Computed values

FeSCl7 (space group P21/c) by r2SCAN+U+rVV10 -> average Bader charge of Fe 1.61 e, average Bader charge of S 0.97 e, average Bader charge of Cl -0.37 e
Zr6C4P (space group Cmcm, no. 63) by r2SCAN -> average Bader charge of Zr 1.72 e, average Bader charge of C -2.12 e, average Bader charge of P -1.86 e
Y3IrAu2Zn3 (space group P-62m) by r2SCAN -> average Bader charge of Y 1.73 e, average Bader charge of Ir -1.71 e, average Bader charge of Au -1.74 e, average Bader charge of Zn 0.00 e
MnTlNaCl5 (space group C2/c, no. 15) by r2SCAN+U+rVV10 -> average Bader charge of Na 0.88 e, average Bader charge of Tl 0.78 e, average Bader charge of Mn 1.55 e, average Bader charge of Cl -0.64 e
NiFeAs4 (space group P2/m, no. 10) by r2SCAN -> average Bader charge of Fe 0.33 e, average Bader charge of Ni 0.12 e, average Bader charge of As -0.11 e
RhNi6Mo2 (space group C2/m, no. 12) by r2SCAN -> average Bader charge of Mo 0.82 e, average Bader charge of Ni -0.18 e, average Bader charge of Rh -0.56 e
olivine FeLiPO4 by r2SCAN+U -> average Bader charge of Li 0.92 e, average Bader charge of Fe 1.50 e, average Bader charge of P 3.85 e, average Bader charge of O -1.57 e
NbLaCa2O6 (space group Pc, no. 7) by r2SCAN -> average Bader charge of Ca 1.59 e, average Bader charge of La 2.14 e, average Bader charge of Nb 2.85 e, average Bader charge of O -1.36 e